{"compound": "B4Ti", "space_group": "No. 71", "method": "PBEsol", "D_calc [g/cm³]": 3.59, "signed distance to the hull of all other phases (positive above) [meV per atom]": 410, "Fermi-level density of states [per eV per atom]": 0.26}
{"compound": "WRe2N", "space_group": "P3m1", "method": "r2SCAN", "D_calc [g/cm³]": 18.94, "cohesive energy of the solid [eV atom⁻¹]": 7.13, "Fermi-level density of states [per eV per atom]": 0.44}
{"compound": "CuLi2TaTe4", "space_group": "No. 111", "method": "r2SCAN", "D_calc [g/cm³]": 4.91, "signed distance to the hull of all other phases (positive above) [meV per atom]": 27, "cohesive energy of the solid [eV atom⁻¹]": 3.65}
{"compound": "TmBiO3", "space_group": "R-3", "method": "HSE06", "D_calc [g/cm³]": 9.40, "signed distance to the hull of all other phases (positive above) [meV per atom]": 76}
{"compound": "yttrium(III) telluride", "space_group": "No. 131", "method": "optB86b-vdW", "D_calc [g/cm³]": 6.06, "signed distance to the hull of all other phases (positive above) [meV per atom]": 59, "Fermi-level density of states [per eV per atom]": 0.11}
{"compound": "Fe3MnV6", "space_group": "No. 166", "method": "r2SCAN", "D_calc [g/cm³]": 7.00, "signed distance to the hull of all other phases (positive above) [meV per atom]": 65, "cohesive energy of the solid [eV atom⁻¹]": 4.58, "Fermi-level density of states [per eV per atom]": 0.66}
{"compound": "B6HfTi2", "space_group": "No. 166", "method": "r2SCAN+rVV10", "D_calc [g/cm³]": 6.97, "signed distance to the hull of all other phases (positive above) [meV per atom]": 25, "cohesive energy of the solid [eV atom⁻¹]": 7.13, "Fermi-level density of states [per eV per atom]": 0.11}
{"compound": "InN3Y3", "space_group": "No. 123", "method": "r2SCAN", "D_calc [g/cm³]": 6.15, "signed distance to the hull of all other phases (positive above) [meV per atom]": 142, "cohesive energy of the solid [eV atom⁻¹]": 5.70, "Fermi-level density of states [per eV per atom]": 0.16}